First-principles data

[optB86b-vdW] orthorhombic Hf5 O2 Zn2 Zr1 (Amm2, no. 38): density of states within about 0.2 eV of the Fermi level = 0.646 states/eV per atom
[SCAN] cubic Ta1 Ti2 (Fd3̄m, no. 227): density of states within about 0.2 eV of the Fermi level = 1.518 states/eV per atom, spin polarisation near the Fermi level = 0.33 %, largest spin moment on one atom = 0.713 μB